Simulation summary

| Crystal | Symmetry | Functional | Remark | Result |
|---|---|---|---|---|
| Bi1 Li2 O6 Ta1 | P222$_{1}$ | r2SCAN+rVV10 | - | calculated density 7.14 g/cc; cohesive energy of the solid 5.23 eV atom⁻¹ |
| SrSn2Bi | R-3m | r²SCAN | - | total magnetic moment per atom 0.00 μ_B/atom |
| Bi2 In11 Se16 | R-3m | r2SCAN+rVV10 | - | ΔE$_{f}$ -0.56 eV atom⁻¹ |
| O7 Tm2 V2 | Fd-3m | r2SCAN+U | 4f moments left out | largest local moment 0.84 μB; net magnetization 0.19 T; energy of the lowest non-ferromagnetic order relative to the ferromagnetic state 6 meV per magnetic atom |